DFT results

DFT (PBEsol) run on Ga3AsSb2 (space group I-4m2) finished: lattice constant a = 4.218 Å, lattice constant c = 17.88 Å, density = 5.510 g/cm³, mean distance to the nearest neighbour = 2.564 Å
r2SCAN+D3(BJ) run on BiSbCl3I3 (space group P3, no. 143) finished: mean electron effective mass = 0.51 electron masses
DFT (PBE) run on TiZrO4 (space group Cmmm, no. 65), in the unit cell of TiGeO4 finished: lowest optical phonon at the zone centre (negative if imaginary) = -144.3 cm⁻¹, mean electronic relative permittivity = 6.263, long-wavelength refractive index (mean over directions) = 2.503 [lab value: TiZrO4 (Pbcn): refractive index 2.2 (film, at 500 nm)]
PET-OMat-S (machine-learned potential) run on PdAu4Cu3Sn4 (space group C2/m, no. 12) finished: bulk modulus = 92 GPa